Simulation summary

With DFT-HSE06, we obtain for PbICl (lead chloride iodide) (space group No. 38) a theoretical smallest direct gap of 3.15 eV.
With DFT-r2SCAN, we obtain for Rb2TiO3 (space group Cmce) a theoretical smallest direct gap of 4.48 eV.
Calculations on V₂ClF₃ (space group No. 166) with DFT-r2SCAN yield a theoretical smallest direct gap of 2.40 eV.
Calculations on FeAl₃ (iron trialuminide) (space group No. 136) with DFT-r2SCAN yield a theoretical smallest direct gap of 0.88 eV.